Computed values

| Compound | Case | Theory | Remark | Distance from the vacant site to Hf (the 2 nearest Hf) [Å] | Distance from the vacant site to Hf (the 3rd to 4th nearest Hf) [Å] | Distance from the vacant site to O (the 2 nearest O) [Å] | Distance from the vacant site to O (the 3rd nearest O) [Å] |
|---|---|---|---|---|---|---|---|
| monoclinic HfO2 | O vacancy, 4-fold coordinated O site, charge-neutral | PBEsol | a lower structure may have been missed; this charge state may not be the stable one | 2.13 | 2.21 | 2.50 | 2.56 |